First-principles data

| compound | symmetry | system | functional | remark | result |
|---|---|---|---|---|---|
| ordered Rb1.5Li0.5AgBi | Pm, monoclinic | - | GGA-PBEsol | - | hole conductivity effective mass (directional harmonic mean) 1.408 m_e; polycrystalline shear modulus in the Voigt-Reuss-Hill approximation 5.64 GPa; Hill-averaged Young's modulus 15.15 GPa; polycrystalline Poisson's ratio ν (Hill average) 0.343; aggregate compressional wave velocity VP 2.110 km/s |
| NiCaO3 | P6_3mc, hexagonal | - | HLE17 | - | hole conductivity effective mass (directional harmonic mean) 1.989 m_e |
| CdLi2SiS2Se2 | Cc, monoclinic | (001) plane strained biaxially by +1.5%, remaining dimensions unchanged | GGA-PBEsol | - | hole conductivity effective mass (directional harmonic mean) 0.809 m_e; strain energy 2.647 meV per atom; mean in-plane stress (negative in compression) 1.355 GPa |
| SrCa2MoN4 | Pmn21 | at 2 GPa | r²SCAN | doubtful | hole conductivity effective mass (directional harmonic mean) 1.861 m_e |